| formula | symmetry | case | method | principal ¹³C hyperfine value (smallest in size) [MHz] | principal ¹³C hyperfine value (middle in size) [MHz] | principal ¹³C hyperfine value (largest in size) [MHz] | core-polarization part of the isotropic ¹³C hyperfine coupling [MHz] |
|---|---|---|---|---|---|---|---|
| β-SiC | - | Si-site Au (AuSi), 3C polytype, charge -2, spin 1/2, about Cs symmetry, nucleus: C with 3 Si at 1.80 to 1.83 Å and 1 Au at 2.14 Å, 3.47 Å from the atom with the most spin, mean of 2 alike | HSE06 | -0.11 | -0.92 | 24.2 | -9.44 |
| C | Fd-3m | Hg on C's site, charge -1, spin 1/2, about C3v symmetry, nucleus: C with 4 C at 1.52 to 1.55 Å, 5.39 Å from the atom with the most spin, mean of 3 alike | HSE06 | 11.3 | 11.5 | 15.9 | -1.23 |